Calculated properties

[HSE06 hybrid DFT] monoclinic ZrO2 [P21/c], pair made of Ta on the Zr site and Sr on the Zr site, charge -2, spin 1/2, about C1 symmetry, nucleus: Zr with 7 O at 1.99 to 2.32 Å, 3.92 Å from the atom with the most spin (remark: hardly checked against measurements for such a metal; the isotropic part is numerically unsure by about 3 MHz; the isotropic part lacks core polarization): a_iso(⁹¹Zr) = 6.78 MHz